Computed values

Calculations on a defect pair of a Cu interstitial defect and Sn at the Hf position in monoclinic hafnium oxide (spin-1/2 center with charge +2 and roughly C1 symmetry) with PBEsol on HSE06 geometries yield a net spin on all the Cu atoms of 0.52 electrons, a net spin on all the Hf atoms of 0.00 electrons, a net spin on all the O atoms of 0.48 electrons and a net spin on all the Sn atoms of 0.00 electrons. With HSE06, we obtain for Cu at the Mg position in magnesium oxide (charge 0, spin 1/2, about D4h symmetry) a net spin on all the Cu atoms of 0.77 electrons, a net spin on all the Mg atoms of 0.01 electrons and a net spin on all the O atoms of 0.23 electrons. Calculations on Mg on Si's site next to interstitial Cu in alpha-quartz SiO2 [P3221] (charge +2, spin 3/2, about C1 symmetry) with PBEsol on HSE06 geometries yield a net spin on all the Cu atoms of 0.64 electrons, a net spin on all the Mg atoms of 0.00 electrons, a net spin on all the O atoms of 2.38 electrons and a net spin on all the Si atoms of -0.02 electrons.